First-principles data

Mg-substituted 4H-SiC (P63mc, 2.78% of C atoms replaced, dopant density 1.3×10²¹ cm⁻³), periodic array of neutral dopants, site beside 4 Si (quasi-cubic), at the undoped r2SCAN lattice, site symmetry 1 by r2SCAN (remark: not checked against measurements; another form is close in energy, and other methods may prefer it) => stress-free strain along c 0.813 %, strain ⊥ c expected on cell optimisation 0.447 %, relative change in lattice parameter per unit dopant concentration 4.23 Å³, calculated E$_g$(strained) − E$_g$(unstrained) for the dopant-induced lattice strain alone -0.018 eV
anatase TiO2 (I41/amd) with Cl on 1.56% of the O sites (9.1×10²⁰ cm⁻³), periodic array of neutral dopants, at the undoped r2SCAN lattice, site symmetry m by r2SCAN (remark: not checked against measurements; another form is close in energy, and other methods may prefer it) => stress-free strain along c -0.174 %, strain ⊥ c expected on cell optimisation 0.477 %, relative change in lattice parameter per unit dopant concentration 2.84 Å³, calculated E$_g$(strained) − E$_g$(unstrained) for the dopant-induced lattice strain alone -0.036 eV